Computed values

crystal  system  theory  net Bader charge of the reacting O atom at the saddle point [e]  net Bader charge of the reacting W atom at the saddle point [e]  net Bader charge of the reacting C atom at the saddle point [e]
alpha-cristobalite SiO₂ (101) surface, single silanol coverage 4.9 /nm²  reaction W(CO)6 → W(CO)5* + CO (neutral ligand's displacement), 1.63 nm² cell  r²SCAN+rVV10  -1.46  1.65  1.08